Computed values

1. Pb2HgS3(010) (space group C2/m), film 14.8 angstroms in thickness: HSE06 computed band-gap energy 1.41 eV
2. B5As3Sb2(100) (space group C2), film 11.7 angstroms in thickness: r²SCAN+D3(BJ) computed E_g^dir 0.401 eV
3. CsCuBi2S4 (space group P21/m), Se-on-S substitution (next to 4 Bi), 1 out of 16: DD-RSH-CAM+SOC (remark: doubtful: the cells may differ in a second way, such as a distortion that only some of them made, so their differences needn't come from the stated change) computed max. energy gap near E_F 0.760 eV, computed E_gap (HOMO-LUMO) 0.760 eV
4. NaIn2GaF6 (space group Fm-3m), Pb-on-Ga substitution, 1 out of 4: PBEsol computed max. energy gap near E_F 2.504 eV, computed E_gap (HOMO-LUMO) 0.000 eV
5. W8Mo (space group I4/mmm), (110) surface, 6.7 Å film: r2SCAN mean NN distance 2.683 angstrom, slab thickness between the outermost nuclei 4.334 angstrom, smallest interatomic separation 2.679 angstrom
6. KAsF6(010) (space group C2/m), film 7.7 angstroms in thickness: LDA E_vac − E_CBM 4.27 eV
7. PdRhNi2AsP (space group P4mm): HSEsol volume 12.4 Å3/atom
8. TiNbZn4 (space group F-43m), neutral interstitial B atom, 24-site supercell: vdW-DF3-opt2 DOS near E_F (about ±0.4 eV) 0.753 states/eV per atom
9. Mg2FeRh4Ge (space group P4/mmm), neutral Rh-on-Mg antisite (site 1 of 2), 32-atom cell: PBEsol DOS near E_F (about ±0.4 eV) 0.457 states/eV per atom, spin polarization near E_F -8.45 %, total spin moment per cell 17.41 Bohr magnetons, largest local spin magnetic moment μ_spin 3.313 Bohr magnetons
10. GaAl7P8 (space group P3m1), neutral Li interstitial, 48-atom cell: r²SCAN+D3(BJ)-ATM computed max. energy gap near E_F 1.969 eV, computed E_gap (HOMO-LUMO) 0.000 eV
11. MgLa4Cu (space group P4/mmm), (110) surface, 10.4 Å film: EV93 vacuum work function 2.53 eV
12. Al3BN2P2 (space group P3m1), neutral P vacancy (3-fold site), 32-site supercell: HSE06 DOS near E_F (about ±0.4 eV) 0.092 states/eV per atom